Q: What does r2SCAN meta-GGA give for an O atom (bonded to 2 In and 1 Ga; 2.87 Å from the defect) at interstitial H (charge +1; as a hydroxyl; nearest metals In at 2.5 Å, In at 2.5 Å, In at 2.8 Å, In at 3.0 Å and In at 3.3 Å) in amorphous indium gallium zinc oxide with an atomic ratio of In:Ga:Zn = 4:1:1 (remark: not checked against measurements; a learned potential made the glass; without the cell's charged background, about 0.2 eV higher per unit of positive charge; with the core hole its sign may differ)?
A: The O 1s binding energy shift without final-state effects, relative to the O average in the defect-free film is 0.12 eV and the initial-state contribution to the O 1s binding energy shift, referenced to the same atom with no defect present is 0.03 eV.

Q: What does LAK on r2SCAN geometries give for a Ga atom (bonded to 4 O at 1.82 to 1.91 Å) (the 2nd highest in coupling of 3 such) in amorphous indium-gallium oxide (1:1 In:Ga) (defect-free, melt-quenched sample 6) (remark: such values missed their lab check; a learned potential made the glass)?
A: The ⁷¹Ga C_Q is 12.4 MHz.

Q: What does HSE06 ΔSCF on r2SCAN+rVV10 geometries give for an F atom (bonded to C, and to Hf of the surface; F-C 1.48 Å, F-surface Hf 2.35 Å) of intact adsorbed hexafluorobutadiene on clean m-HfO2(001) (θ = 0.95 nm⁻²) (remark: not checked against measurements; the surface is metastable, as it has a lower form; at best metastable, as a reacted form is lower; a bond of the surface opens)?
A: The F 1s core-level shift relative to F bonded to C in gas-phase C4F6 (heavy-atom neighbor at 1.31 Å) is -2.40 eV.

Q: What does DFT (PBEsol) give for randomly distributed substitutional Ag on W sites in W (Im-3m, #229) (12.0 for every 100 atomic sites of the perfect crystal)?
A: The ρ is 18.5 g/cm^3 and the relative volume difference from the pristine crystal with the same number of sites (uncertain by 0.5 percentage points or more) is 0.7 %.

Q: What does rev-vdW-DF2//r2SCAN+rVV10 give for HNMe2 adsorbed on Si(111), with one OH on each top Si atom (coverage 0.87 × 10¹⁴ cm⁻², molecular state) (remark: not checked against measurements; an idealized termination)?
A: The E_ad (negative values indicate attraction to the surface) is -0.86 eV.

Task: estimate the HSE06 ΔSCF on r2SCAN+rVV10 geometries result for a surface Ga atom (bonded to 5 O, and to O of the adsorbate; 1.7 Å below the adsorbate-free surface's top heavy atom) beside reacted HCOOH (split into CHO2 (on Ga) and H (on O)) on β-phase Ga2O3 (010) facet with a hydroxyl layer of 5.8 terminally bound and 5.8 bridge-bonded OH per nm² (θ = 0.73 nm⁻²) (remark: its lab check passed, but had no case like this; its calibration, in a metal, may not carry over; other products may be lower).
Answer: Ga 2p3/2 BE (vs. E_vac of the adsorbate-free surface, one-point calibration to experiment) 1122.63 eV

Q: What does DD-PBE0 give for a single Cl-for-O substitution in amorphous-phase InGaZnO4 (Fermi level at the conduction band edge, reference states ½Cl2 and ½O2, oxygen site with original nearest neighbors Ga (1.83 Å) and Zn (1.93, 1.96 Å)) (remark: a learned potential made the glass; not checked against measurements; one site in one model; includes a lasting rearrangement of the glass)?
A: The E^f (q = +1) is 0.57 eV.

Q: What does r2SCAN meta-GGA give for a Ga atom (bonded to 5 O; 3.63 Å from the defect) at an O vacancy holding one H (charge -1; as H on metal; the missing O was bonded to 3 Ga; nearest metals Ga at 2.0 Å, Ga at 2.0 Å, Ga at 2.6 Å, In at 3.2 Å and Ga at 3.3 Å) in amorphous indium-gallium oxide (1:2 In:Ga) (remark: such values missed their lab check; a learned potential made the glass; metals trap two of the electrons, and in HSE06 such forms are almost never as stable as charge +1)?
A: The ⁷¹Ga C_Q is -19.3 MHz and the η (EFG) is 0.23.

Q: What does r2SCAN meta-GGA give for a single interstitial Pt atom in a-Ta2N (geometry-optimized from the largest cavities, site average) (remark: this method missed its lab check; a learned potential made the glass; other atoms move most in some hops; some hops don't start from their lowest state; an estimate, as the glass settled further at some sites; single hops understate the barrier to diffusion)?
A: The E_sol at the saddle point of the easiest hop, referenced to bulk Pt is 1.30 eV.

Task: estimate the r2SCAN+rVV10 result for the band of the O-H stretch of weakly hydrogen-bonded OH bonded to Hf and Si (one mode per cell) at the reacting site after the step O-Hf(OMe)3* + H2S → O-Hf(OMe)2(SH)* + MeOH (earlier: Hf(OMe)4 monomer binds at O-H and loses OMe as MeOH) on α-cristobalite SiO2(101) with a single-silanol density of 4.9 nm⁻² (supercell cross-section 1.6 nm²) (remark: such values missed their lab check in r2SCAN+rVV10; the product may have lower forms).
Answer: ω_harm 3621 cm⁻¹ and harmonic wavenumber ν̃ of the deuterated analogue (D instead of H) 2637 cm⁻¹

Q: What does r2SCAN ΔSCF on r2SCAN+rVV10 geometries give for a Cl atom (bonded to Ti of the surface) of reacted TaCl5 (split into Cl4Ta (on Si and Ti) and Cl (on Ti)) on clean (001)-oriented C54 TiSi2 surface (θ = 0.64 nm⁻²) (remark: not checked against measurements; the thin slab distorts; the surface is metastable, as it has a lower form; other products may be lower)?
A: The ΔE_B(Cl 2p3/2) + Φ(adsorbate-free surface), relative to the average over 5 Cl bonded to Ta in gaseous TaCl5 is -4.15 eV, the initial-state part of the Cl 2p3/2 shift (relative to Cl bonded to Ta in gaseous TaCl5, a mean over 5 such atoms, after adding the adsorbate-free surface's work function) is -1.96 eV and the final-state (screening) part of the Cl 2p3/2 shift (relative to Cl bonded to Ta in gaseous TaCl5, a mean over 5 such atoms, after adding the adsorbate-free surface's work function) is -2.19 eV.

Task: estimate the r2SCAN+rVV10 with HSE06 band edges result for the point defect Pd_i in CdTe (remark: a lower state may be missing; a further charge may be stable).
Answer: highest stable defect charge state 1 e and lowest value of q among the stable charge states 0.00 e

Q: What does PBEsol on r2SCAN geometries give for an Hf atom occupying an W site in amorphous WSi2 (site average) (remark: not checked against measurements; a learned potential made the glass; only 2 sites gave a value; sites were chosen for an easy hop of the host's atom)?
A: The binding energy to a neighboring W vacancy (positive = attractive) is -0.12 eV.

Task: estimate the rev-vdW-DF2 result for RuF5(ads) → RuF4(ads) + F(ads) on Ru(0001) at a C2H5 precoverage of 4.9 nm⁻² (cell cross-section 1.02 nm^2) (remark: this method missed its lab check on clean surfaces' barriers; the layer has a lower arrangement that the search missed; the search may have missed a lower arrangement of the layer; further bonds break past the saddle).
Answer: change in transition-state energy from the clean surface, with both energies relative to the gas 0.00 eV

Q: What does PBEsol on HSE06 geometries give for Al_Sn–Ga_Sn in cassiterite (SnO2) (charge -1, spin 1/2, about Cs symmetry, nucleus: O with 1 Al at 2.09 Å, 1 Sn at 2.19 Å and 1 Ga at 2.23 Å, with the most spin)?
A: The a_iso(¹⁷O) is -22.8 MHz, the electron–nuclear dipolar coupling constant T for ¹⁷O (A∥ = A_iso + 2T) is -86.0 MHz, the oxygen-17 quadrupole coupling constant (QCC) is -6.36 MHz and the net spin within the atom's Voronoi cell is 0.601 electrons.

Q: What does BEEF-vdW on rev-vdW-DF2 geometries give for an ordered monolayer of the amine C18H39N (R-NH2 → RNH2*, R = octadecyl) on pristine (110) surface of rutile GeO2 (remark: not checked against measurements; sensitive to the slab's thickness; a small difference, which magnifies errors; at one density or more, not every molecule is bonded to the surface)?
A: The ΔE per added molecule (3.74 → 4.20 molecules/nm², ΔE < 0 favorable) is -1.6 eV.